Simulation summary

DFT (PBEsol) predicts that CeBiTe (space group P4/nmm) (-3% biaxial strain in the (100) plane) (remark: doubtful) has a density of states within about 0.2 eV of the Fermi level of 3.008 states/eV per atom. DFT-LDA predicts that Ti3Co2PtSi3 (space group Cm) has a density of states within about 0.2 eV of the Fermi level of 0.716 states/eV per atom. DFT (PBEsol) predicts that WRu5Al4 (space group P4/mmm) has a density of states within about 0.2 eV of the Fermi level of 0.728 states/eV per atom, a shear modulus (Hill average) of 111.8 GPa, a Young's modulus (Hill average) of 289.4 GPa, an elastic constant C11 of 338.9 GPa, an elastic constant C12 of 167.7 GPa and an elastic constant C13 of 186.7 GPa. DFT-LDA gives Pb3SiO (space group Pm-3m) a density of states within about 0.2 eV of the Fermi level of 0.215 states/eV per atom.